DFT results

crystal; space group; theory; net spin moment [Bohr magnetons per atom]
yttrium manganese carbide (YMnC2); Pnma; r2SCAN; 0.0
Ta2CuB2; P2/c; r2SCAN; 0.0
tungsten boride (W4B); I-4m2; r2SCAN; 0.0
niobium vanadium carbide (NbV2C2); R-3m; r2SCAN; 0.0
magnesium ruthenium selenide (MgRu2Se5); P63/mmc; r²SCAN+rVV10; 0.0
Fe4Co9Be3; P4/mmm; revTPSS; 1.4
Nb2MoZn6 intermetallic; P3m1; r2SCAN; 0.0
BaMg5Bi4 intermetallic; P-3m1; r²SCAN+rVV10; 0.0